Simulation summary

| Compound | Space group | Case | Functional | Result | measured |
|---|---|---|---|---|---|
| ZnTe | F-43m | +3.6% biaxial strain in the (001) plane | PBE | density 5.265 g/cm³; mean distance to the nearest neighbour 2.707 Å; shortest distance from Te to its first shell of neighbours 2.707 Å; longest distance from Te to its first shell of neighbours 2.707 Å; strain normal to the (001) plane -3.919 % | unstrained ZnTe (zincblende, F-43m): density 5.636 g/cm³ |
| intermetallic TiNbCo$_6$ | P4/mmm | +1.5% biaxial strain in the (001) plane | r²SCAN | volume 11.6 Å³/atom | - |